{"compound": "Y2Rh2Zn(0 1 0)", "space_group": "C2/c", "system": "10.6 Å thin film", "method": "r2SCAN meta-GGA", "surface energy [J/m2]": 1.5}
{"compound": "PdNb2Te6", "space_group": "C2/m", "system": "freestanding sheet, 2-layer-thick film", "method": "r2SCAN+D3(BJ)-ATM", "cleavage energy [J/m2]": 0.4}
{"compound": "Ca3Mg2Al", "space_group": "Cmmm", "system": "neutral Al vacancy, 36-atom cell, from the pure elements", "method": "HSE06 hybrid DFT", "remark": "doubtful: it includes the strain energy of another functional's geometry", "formation energy [eV]": 0.7}
{"compound": "Ga7Al3(1 0 0)", "space_group": "C2/m", "system": "22.2 Å thin film", "method": "SOGGA", "remark": "doubtful", "density of states within about 0.2 eV of the Fermi level [states/eV per atom]": 0.361}
{"compound": "La2Co4Ge3As", "space_group": "P4mm", "system": "neutral Ge antisite on the Co site (GeCo) (next to 2 As and 2 Ge), 30-atom cell, μ_i = μ_i(pure element)", "method": "PET-OMat-S (machine-learned potential)", "formation energy [eV]": 1.4}
{"compound": "In3Sn(1 0 0)", "space_group": "I4/mmm", "system": "4.7 Å thin film", "method": "HSE06 hybrid DFT", "remark": "doubtful", "density of states within about 0.2 eV of the Fermi level [states/eV per atom]": 0.431}
{"compound": "RbTlS", "space_group": "P3m1", "system": "(11-20) surface, 8.6 Å film", "method": "HISS", "ionization potential [eV]": 4.1}
{"compound": "chalcopyrite zinc germanium diarsenide", "space_group": "I-42d", "system": "Nb dopant on a Ge site (NbGe), 1 of 10 replaced", "method": "DFT (PBEsol)", "substitution energy [eV]": 1.2}
{"compound": "LiLuS2", "space_group": "I4_1/amd", "method": "r2SCAN meta-GGA", "electron effective mass [m_e]": 0.36}
{"compound": "MgPd2(0 0 1)", "space_group": "Pnma", "system": "16.2 Å thin film", "method": "DFT (PBEsol)", "work function [eV]": 4.1}
{"compound": "Mo2VO6(0 0 1)", "space_group": "P4_2/mnm", "system": "12.5 Å thin film", "method": "BEEF-vdW", "remark": "doubtful: the cell's symmetry or starting geometry may have kept it from a lower structure", "magnetic moment [μB/atom]": 0.2}
{"compound": "TiMo", "space_group": "Pmmn", "system": "neutral Mo vacancy defect (VMo) (8-fold site), 32-site supercell, μ_Ti at the Ti-rich limit", "method": "SevenNet-l3i5 (machine-learned potential)", "formation energy [eV]": 1.9}
{"compound": "MoSSe", "space_group": "R3m", "system": "freestanding sheet, 4-layer-thick film", "method": "rVV10", "cleavage energy [J/m2]": 0.5}
{"compound": "BaP3", "space_group": "C2/m", "system": "Sn dopant on a P site (SnP) (3-fold site), 1 of 24 replaced", "method": "HSE06 hybrid DFT", "remark": "doubtful", "net spin moment of the cell [μB]": 0.500, "largest spin moment on one atom [μB]": 0.055}
{"compound": "HfTa2MoC4(0 1 0)", "space_group": "C2/m", "system": "7.9 Å thin film", "method": "HSE06 hybrid DFT", "calculated band gap [eV]": 0.0}
{"compound": "potassium magnesium trichloride", "space_group": "P4/mbm", "system": "neutral Cl vacancy defect (VCl) (2-fold site), 40-atom supercell", "method": "r2SCAN+rVV10", "net spin moment of the cell [μB]": 1, "largest spin moment on one atom [μB]": 0.057}
{"compound": "Co2AuTe4", "space_group": "I4_1/amd", "system": "Ni dopant on a Co site (NiCo), 1 of 8 replaced", "method": "r2SCAN meta-GGA", "density of states within about 0.4 eV of the Fermi level [states/eV per atom]": 0.355}
{"compound": "Hf2NbCN2", "space_group": "I4mm", "system": "(100) surface, 9.5 Å film", "method": "HSEsol", "density of states within about 0.2 eV of the Fermi level [states/eV per atom]": 0.337}
{"compound": "La2Co2Si", "space_group": "R-3m", "system": "neutral Si vacancy defect (VSi), 35-atom cell, μ_i = μ_i(pure element)", "method": "HSE06 hybrid DFT", "remark": "doubtful: it includes the strain energy of another functional's geometry", "formation energy [eV]": 3.9}
{"compound": "TiRuRhZn", "system": "(110) film, about 9 Å thick", "method": "optPBE-vdW", "work function [eV]": 4.8}
{"compound": "MgIn9Ga2", "space_group": "P4/mmm", "system": "Tl substituting for Ga, 1 in 4", "method": "PET-OMAD-S (machine-learned potential)", "substitution energy [eV]": 0.0}
{"compound": "KZnP", "space_group": "P6_3/mmc", "method": "PBEsol+U", "calculated widest gap near the Fermi level [eV]": 0.902, "calculated gap between filled and empty levels [eV]": 0.902}
{"compound": "Pt2GeBi", "space_group": "Pbcm", "system": "(010) surface, 10.9 Å film", "method": "DFT (PBEsol)", "work function [eV]": 4.4}
{"compound": "TaPt2S2Se4", "space_group": "Cm", "method": "r2SCAN+D3(BJ)", "mean spacing of the layers [Å]": 5.705}
{"compound": "NbVO5", "space_group": "Pnma", "system": "Ga substituting for V, 1 in 4", "method": "r2SCAN+rVV10", "remark": "doubtful", "net spin moment of the cell [μB]": 2}
{"compound": "Cu5Sb(0 1 0)", "space_group": "C2/m", "system": "7.5 Å thin film", "method": "r2SCAN+SOC", "remark": "doubtful", "density of states within about 0.2 eV of the Fermi level [states/eV per atom]": 0.200}
{"compound": "MgZrNi2", "system": "(010) film, about 10 Å thick (on the ordered crystal's own axes), with In for the outermost Mg", "method": "HSE06 hybrid DFT", "work function [eV]": 4.0}
{"compound": "Sr2Pt4Ga3Sb", "space_group": "P-4m2", "system": "neutral Pt vacancy defect (VPt) (site 1 of 3), 30-atom cell, μ_i = μ_i(pure element)", "method": "MACE-MPA-0 (machine-learned potential)", "formation energy [eV]": 1.3}
{"compound": "K3WS4(0 0 1)", "space_group": "I-43m", "system": "19.0 Å thin film", "method": "r2SCAN meta-GGA", "work function [eV]": 3.2}
{"compound": "K3Ta2PbO9", "space_group": "P-3m1", "method": "DFT (PBEsol)", "density of states within about 0.4 eV of the Fermi level [states/eV per atom]": 0.457}
{"compound": "Mo2RhPt", "space_group": "P4/mmm", "system": "neutral Mo vacancy, 32-atom cell", "method": "r2SCAN meta-GGA", "density of states within about 0.4 eV of the Fermi level [states/eV per atom]": 0.707}
{"compound": "lanthanum dititanate", "space_group": "C2/m", "method": "MACE-MPA-0 (machine-learned potential)", "bulk modulus [GPa]": 96}